{"compound": "monoclinic HfO2, space group P21/c, doped with barium (6.25% of cation sites) and containing 3.12% compensating oxygen vacancies", "system": "0% biaxial strain relative to the polar phase's (001) plane, lowest-energy orientation for this phase, one Hf30Ba2O62 SQS cell", "method": "r2SCAN", "remark": "not checked against measurements", "ΔE vs. polar Pca21 film [meV per formula unit]": 12.7}
{"compound": "amorphous indium-gallium oxide (1:2 In:Ga)", "system": "O atom (bonded to 1 In and 1 Ga; 3.13 Å from the defect) at an O vacancy with one H 3.4 Å away (charge +1; as H on metal; the missing O was bonded to 1 In and 3 Ga; the metals nearest to the vacant site are Ga at 1.8 Å, Ga at 2.0 Å, Ga at 2.2 Å, In at 2.7 Å and Ga at 3.3 Å)", "method": "r2SCAN", "remark": "not checked against measurements; a learned potential made the glass; without the cell's charged background, about 0.2 eV higher per unit of positive charge; with the core hole its sign may differ", "initial-state O 1s binding energy relative to the average for oxygen in the defect-free film [eV]": -0.58, "initial-state O 1s core-level binding energy shift relative to the same atom in the defect-free structure [eV]": -0.10}
{"compound": "HfSiO4", "space_group": "I41/amd", "system": "N-on-O substitution complexed with an Y-on-Hf substitution, most stable configuration of each charge state", "method": "HSE06", "remark": "the pair may not be bound; the supercell may bias an open shell's anisotropy; not checked against measurements", "dΔE_f/dε for (001) in-plane biaxial strain (positive in tension), q = -1, εF = 0 at the VBM [meV/%]": -223, "strain derivative of the defect formation energy for uniaxial stress along [100] (tensile strain positive), charge state -1, EF at the VBM, minimum over defect orientations [meV/%]": -129, "max. dE_f/dε over orientations (uniaxial stress ∥ [100], tensile ε > 0, q = -1, EF = E_VBM) [meV/%]": -83}
{"compound": "substitutional Sn on the Ti site in amorphous Ti35Al15N50", "system": "site-averaged", "method": "PBEsol on r2SCAN geometries", "remark": "not checked against measurements; a learned potential made the glass; some hops don't start from their lowest state; some hops differ from the host atom's; only 1 site gave a value; sites were chosen for an easy hop of the host's atom", "impurity–vacancy binding energy with a neighboring V_Ti (positive values mean attraction) [eV]": 0.60, "activation energy of the vacancy hop relative to that of Ti itself (difference in barriers minus vacancy binding) [eV]": -0.75}
{"compound": "wurtzite GaN", "space_group": "P63mc", "system": "P on N's site next to interstitial F, net spin 1 μB at charge +2 and 0 μB at charge +1, in a metastable form at charge +1", "method": "DD-r2SCAN", "remark": "it has rearranged away from the named sites; one charge is never the lowest (negative U); such barriers missed their lab check, and real ones can be far lower", "classical electron-capture energy barrier from the crossing of the configuration-coordinate curves, initial charge +2 [eV]": 1.22, "electron capture barrier from Marcus theory (initial charge state +2) [eV]": 0.41, "classical hole capture barrier at charge +1 from the configuration coordinate diagram [eV]": 0.44, "Eb (Marcus), hole capture, q = +1 [eV]": 0.47}
{"compound": "(0001)-oriented β-Si3N4 capped with Cl and NH at respective areal densities of 6.0 and 6.0 per nm²", "system": "etch step (*N)2(*NH)SiCl + HF(g) + HF(g) → (*N)2SiClF + *NH2 + HF(g) (HF breaking the Si-N back bond (to *NH), with a second HF as the proton's relay), computational cell spanning 1.50 nm² in the surface plane", "method": "r2SCAN+rVV10", "ZPE correction to the activation energy from the adsorbed state [eV]": 0.05, "zero-point energy correction to the TS energy with respect to the isolated reactants [eV]": 0.17, "ZPVE correction to ΔE_coads of the two molecules in the pre-reaction state [eV]": 0.12}
{"compound": "diamond cubic Si", "space_group": "Fd-3m", "system": "Se on Si's site next to Zn on Si's site, in its lowest form at each charge", "method": "r2SCAN", "relaxation volume in charge state +1 with the Fermi level at the valence band maximum [Å3]": 6.6, "relaxation volume in charge state +1 with the Fermi level at the conduction band minimum [Å3]": 3.8, "biaxial strain coefficient of the defect formation energy ((001) plane, tensile positive), lowest value over all orientations, charge state +1, Fermi energy at the valence-band edge [meV/%]": -82, "maximum dE_f/dε over defect orientations for biaxial tensile strain in the (001) plane, q = +1, EF at the VBM [meV/%]": -34, "strain derivative of the defect formation energy for uniaxial stress along [110] (tensile strain positive), charge state +1, EF at the VBM, minimum over defect orientations [meV/%]": -55, "max. dE_f/dε over orientations (uniaxial stress ∥ [110], tensile ε > 0, q = +1, EF = E_VBM) [meV/%]": 8}
{"compound": "reaction H2O* + O* → 2 OH* on Si-terminated HfSi(210) (axes b < c < a)", "method": "harmonic transition-state theory on r2SCAN+rVV10//rev-vdW-DF2", "remark": "the same calculation in rev-vdW-DF2 missed its lab check on barriers", "log10 of the forward rate constant in s⁻¹ at 200 °C, per site at unit coverages": 7.9, "log10 of the forward rate constant in s⁻¹ at 300 °C, per site at unit coverages": 8.6, "log10 of the forward rate constant in s⁻¹ at 400 °C, per site at unit coverages": 9.1, "log10 kb (s⁻¹ per site, unit coverages) at 300 °C": 9.4}